First-principles data

1. gas-phase dissociation SiMe(NEt2)⁺ → Si(NEt2)⁺ + CH3: ωB97M-V//ωB97X-D3(BJ) (remark: not checked against measurements) dissociation energy at 0 K 1.62 eV
2. SiH2Cl on Rh(111): r²SCAN+rVV10//rev-vdW-DF2 (remark: the same calculation in rev-vdW-DF2 missed its lab check; some starts fell apart, so it may be short-lived; the slab's lower magnetic state isn't used) formation energy referenced to gas-phase SiH4, HCl and H2 -2.53 eV
3. Al(CH3)3/RuAl(100) (Al-terminated): optB88-vdW//rev-vdW-DF2 (remark: the same calculation in rev-vdW-DF2 missed its lab check on binding energies) ΔG_ads (harmonic approximation, 200 °C, 10 Pa) -0.01 eV, ΔG_ads (harmonic approximation, 300 °C, 10 Pa) 0.29 eV, ΔG_ads (harmonic approximation, 400 °C, 10 Pa) 0.58 eV
4. *CHCHO → *C2H2 + *O over W(110): harmonic transition-state theory on r²SCAN+rVV10//rev-vdW-DF2 (remark: the same calculation in rev-vdW-DF2 missed its lab check on barriers) base-10 logarithm of the forward reaction rate constant in s⁻¹ at 200 °C 11.1, base-10 logarithm of the forward reaction rate constant in s⁻¹ at 300 °C 11.5, base-10 logarithm of the forward reaction rate constant in s⁻¹ at 400 °C 11.7, log₁₀(k_−1/s⁻¹), reverse step, per site with θ = 1 for each reacting adsorbate, T = 300 °C -13.8
5. titanium disilicide [Fddd], Li diffusion via vacancies, Si-site substitutional–vacancy pair, vacancy also on the Si site, a shortest and c longest axis: PBEsol on r²SCAN geometries (remark: the same calculation in r2SCAN missed its lab check) diffusion activation energy at constant vacancy concentration 0.64 eV
6. splitting of CH2NCH* into CH2N* and CH* on the tetragonal WSi2(112) surface with silicon as the outermost layer: harmonic transition-state theory on r²SCAN+rVV10//rev-vdW-DF2 (remark: the same calculation in rev-vdW-DF2 missed its lab check on barriers; the surface itself rearranges; the barrier may be too low, as DFT didn't follow the whole path) log₁₀(k_−1/s⁻¹), reverse step, per site with θ = 1 for each reacting adsorbate, T = 300 °C -6.4
7. gaseous GeMe(NH2)3, name: triamino(methyl)germane: ωB97X-D3(BJ) Ge–C interatomic distance 1.942 Å, length of the shortest bond between central Ge and ligand N 1.829 Å, longest Ge–N distance from the central atom to a ligand 1.839 Å, narrowest C–Ge–N angle 107 degrees, widest angle at germanium between Ge–C and Ge–N bonds 119 degrees, smallest nitrogen–germanium–nitrogen angle 102 degrees
8. gaseous SiMe(SH), name: methyl(sulfanyl)silicon: ωB97M-V//ωB97X-D3(BJ) energy change of the cation on relaxation from the neutral geometry -0.40 eV, change in anion energy upon geometry optimization from the neutral structure -0.21 eV
9. SiO_ads → O_ads + Si_ads on Al3Ta(110), Al-terminated: r²SCAN+rVV10//rev-vdW-DF2 (remark: not checked against measurements) reaction energy at infinite separation of the adsorbed species -0.35 eV
10. Ta at the Σ7 (21-30)[0001] symmetric tilt grain boundary in hcp Ru, one solute atom per 0.61 nm²: RPBE (remark: only its sign in r2SCAN was checked against measurements; the host has moments that may be an artifact) Δ(2γ_int) per solute atom in the Rice-Wang model, solute in the as-cleaved position (negative = embrittling) 0.63 eV
11. bare (001) face of TiSi2 in the C54 structure versus a-SiO2 with an areal OH density of 4.1 nm⁻², initial uptake of Hf(NO3)4 with no inhibitor, P_prec = 10 Pa: transition-state theory on rev-vdW-DF2//r²SCAN+rVV10 (no better than guessing on published processes) (remark: this method missed its lab check on sticking probabilities; first steps on ideal surfaces, not a film's selectivity; one patch of a glass that a learned potential made; the slab has a lower form; this approach missed its lab check on selectivity; uptake on TiSi2(001) may be too high) decimal log of the ratio of uptake rates on TiSi2(001) and on SiO2 at 150 °C 4.7, decimal log of the ratio of uptake rates on TiSi2(001) and on SiO2 at 250 °C 5.0, decimal log of the ratio of uptake rates on TiSi2(001) and on SiO2 at 350 °C 5.2
12. pristine NiAl (110) facet, surface Ni atom (bonded to 6 Al and 4 Ni, and to O of the adsorbate; 0.2 Å below the adsorbate-free surface's top heavy atom; one of 2 alike) beside reacted O2 (split into 2 × O (on Al and Ni)), adsorption density 1.08 nm⁻²: RPBE ΔSCF on r²SCAN+rVV10 geometries (remark: its lab check passed, but had no case like this; other products may be lower) Ni 2p3/2 BE (vs. EF, one-point calibration to experiment) 852.49 eV, Ni 2p3/2 CLS relative to the substrate component -0.38 eV
13. cubic TaN(100) + 2.6 Cl/nm² (adsorbed on the bare surface), removal of one surface atom as TaCl(g), lateral cell area of 0.77 nm²: r²SCAN+rVV10 (remark: not checked against measurements; an upper bound; the starting surface has a lower form) lowest removal energy found among the sites, with any ligands supplied by the surface 8.51 eV
14. amorphous SiO2 with 1.4 free OH per nm², etch step (*O)2SiF2 + HCl(g) → (*O)SiClF2 + *OH (HCl breaking the Si-O back bond; once the site has reacted with 1 HF), at the Si that starts bonded to F at 1.58, F at 1.58, O at 1.59 and O at 1.60 Å, whose 1.60 Å bond breaks, 1.45 nm² cell: r²SCAN+rVV10 (remark: one patch of a glass that a learned potential made; one site of one small amorphous model; the surface is metastable, as it has a lower form) zero-point vibrational energy (ZPVE) correction to the barrier height from the adsorbed state -0.02 eV, vibrational zero-point correction to the saddle-point energy relative to the infinitely separated reactants 0.03 eV, zero-point contribution to the adsorption energy of the reactant 0.04 eV, ZPE correction to ΔE_rxn (product relative to separated reactants) 0.11 eV
15. ZrO2 [Pca21], interstitial Al: HSE06 (remark: a lower state may be missing; this method missed its lab check) maximum stable charge state 3 e, lower end of the stable charge-state range -1 e
16. near-interface regular Hf–O bond, a-HfO2 on a-InGaZnO4, 1.5 Å into the amorphous HfO2 from interface 2, total charge 0, reaction: Hf-O + H2 → Hf-H + H-O: RPBE (remark: one path at one site in one model; not checked against measurements) initial-state energy on the reaction path, measured from the bare neutral site and isolated H2 1.95 eV, relative energy of the final state (zero: separated neutral site and H2 gas molecule) 2.31 eV